Computed values

## polar Pca2₁ HfO₂ with anion-site N at 3.12% and charge-compensating O vacancies at 1.56% of the O sites, clamped to the polar phase's (001) plane at 0% biaxial strain, in its own lowest orientation, Hf32O61N2 cell
r²SCAN+rVV10 results
Bader charge of Hf (average): 2.71 e
Bader charge of O (average): -1.37 e
Bader charge of N (average): -1.74 e

## P42/nmc HfO₂ with S replacing 3.12% of the anions, stress-free, Hf32O62S2 cell
r²SCAN+rVV10 results
remark: the tetragonal cell is distorted, and is tetragonal only on average
Bader charge of Hf (average): 2.72 e
Bader charge of O (average): -1.36 e
Bader charge of S (average): -1.19 e

## Hf₀.₅Zr₀.₅O₂ in space group Pca2₁ (No. 29), clamped to the polar phase's (011) plane at +1% biaxial strain, in its own lowest orientation, one quasi-random Hf16Zr16O64 cell
r²SCAN+rVV10 results
Bader charge of Hf (average): 2.73 e
Bader charge of Zr (average): 2.69 e
Bader charge of O (average): -1.36 e